crystal  symmetry  case  method  mean outward NN displacement Δr around the defect [angstrom]  maximum atomic displacement in the host lattice [angstrom]
tetragonal Zr2MoRh intermetallic  P4/mmm, No. 123  neutral Mo vacancy defect, cell size N_atoms = 32  DFT (r2SCAN)  -0.044  0.044
tetragonal Ge3Si4  I-4m2, No. 119  neutral Ge vacancy defect (site 4 of 4), cell size N_atoms = 28  DFT (r2SCAN)  -0.201  1.169
monoclinic sodium aluminum selenide (NaAlSe2)  C2/m, No. 12  neutral Na vacancy defect, cell size N_atoms = 48  DFT (r2SCAN)  0.031  0.239
cubic ZrPtNi4 intermetallic  F-43m, No. 216  neutral antisite Ni on the Pt sublattice, cell size N_atoms = 24  DFT (r2SCAN)  -0.020  0.022
cubic Nb2MoRu intermetallic  Fm-3m, No. 225  neutral Ru vacancy defect, cell size N_atoms = 32  DFT (r2SCAN)  -0.046  0.046
orthorhombic ZrAgZnSn intermetallic  Pmmm, No. 47  neutral antisite Zr on the Zn sublattice, cell size N_atoms = 32  DFT (r2SCAN)  0.055  0.105
orthorhombic NaKGeO3  Pna21, No. 33  neutral O vacancy defect (site 1 of 3), cell size N_atoms = 48  DFT (r2SCAN)  -0.252  0.422
Ga2AlNP2  Cm  neutral Ga vacancy (site 1 of 4), 36-atom cell  DFT (r2SCAN)  0.349  0.851
tetragonal Ru2RhAl3 intermetallic  P4/mmm, No. 123  neutral Al vacancy defect (next to 8 Ru), cell size N_atoms = 24  DFT (r2SCAN)  -0.053  0.053
tetragonal aluminum sulfide (Al2S3)  I41md, No. 109  neutral Al vacancy defect, cell size N_atoms = 40  hybrid DFT (HSE06)  -0.400  1.040
Nb3W4Mo  P4/mmm  neutral Nb vacancy (site 2 of 2), 32-atom cell  DFT (r2SCAN)  -0.036  0.041
Na3TeH  Pm-3m  neutral Te vacancy, 40-atom cell  DFT (r2SCAN)  -0.001  0.002
trigonal Mg7In2Ga intermetallic  P3m1, No. 156  neutral Ga vacancy defect, cell size N_atoms = 70  DFT (r2SCAN)  -0.070  0.574
tetragonal yttrium manganese germanide (YMn2Ge2)  I4/mmm, No. 139  neutral antisite Y on the Mn sublattice, cell size N_atoms = 25  DFT (r2SCAN)  0.184  0.188
cubic iron silicide (Fe15Si)  Pm-3m, No. 221  neutral antisite Si on the Fe sublattice (site 1 of 4), cell size N_atoms = 32  DFT (r2SCAN)  0.006  0.032
triclinic GaIn7AsSb7  P1, No. 1  neutral In vacancy defect (site 1 of 7), cell size N_atoms = 48  DFT (PBEsol)  -0.513  0.561
tetragonal TaWMo6 intermetallic  P4/mmm, No. 123  neutral antisite Ta on the Mo sublattice (site 3 of 3), cell size N_atoms = 32  DFT (r2SCAN)  0.024  0.032
trigonal NiCu2Zn3 intermetallic  P-3m1, No. 164  neutral Zn vacancy defect (next to 5 Cu and 3 Ni), cell size N_atoms = 36  DFT (r2SCAN)  -0.151  0.204
tetragonal ZrHfCN  I-4m2, No. 119  neutral antisite Hf on the Zr sublattice (next to 4 C and 2 N), cell size N_atoms = 32  DFT (r2SCAN)  -0.018  0.024
orthorhombic Hf5IrNi2 intermetallic  Fmmm, No. 69  neutral antisite Ir on the Ni sublattice, cell size N_atoms = 32  DFT (r2SCAN)  0.036  0.089
cubic Laves phase Fe2La  -  neutral Fe vacancy defect, cell size N_atoms = 24  DFT (r2SCAN)  0.240  0.241
tetragonal MgAg5Zn2 intermetallic  I4/mcm, No. 140  neutral antisite Ag on the Mg sublattice, cell size N_atoms = 32  DFT (r2SCAN)  0.007  0.011
orthorhombic SiCl2  Pnma, No. 62  neutral antisite Si on the Cl sublattice (site 1 of 2), cell size N_atoms = 24  r2SCAN+D3(BJ)  -0.028  0.268
rhombohedral Rh3Ga4 intermetallic  R-3m, No. 166  neutral Rh vacancy defect (11-fold site), cell size N_atoms = 28  DFT (r2SCAN)  -0.007  0.098